Formula; Space group; Case; Functional; Remark; Result
monoclinic Be2Ge2AsP3; C2; boron replacing germanium; a hydrogen-like model (on r2SCAN's band mass); a hydrogen-like estimate; "depth of the defect's deepest level from the nearer band edge 0.04 eV; B acceptor binding energy measured from the VBM 0.04 eV"
tetragonal MgCdSn2As4; I-4; hydrogen in an interstitial position; a hydrogen-like model (on r2SCAN+rVV10's band mass); a hydrogen-like estimate; "depth of the defect's deepest level from the nearer band edge 0.01 eV; defect donor level below the conduction band edge 0.01 eV"
monoclinic AgCd2GaSe2S2; Cm; hydrogen in an interstitial position; a hydrogen-like model (on r2SCAN+rVV10's band mass); a hydrogen-like estimate; "depth of the defect's deepest level from the nearer band edge 0.02 eV; defect donor level below the conduction band edge 0.02 eV"
Cd3Zn2TeSe4; Imm2; Na on Cd's site; r2SCAN+rVV10, against HSE06's band edges; -; "depth of the defect's deepest level from the nearer band edge 0.50 eV; acceptor level above the VBM 0.50 eV; classical capture barrier 0.16 eV; E_peak of the acceptor emission 0.45 eV"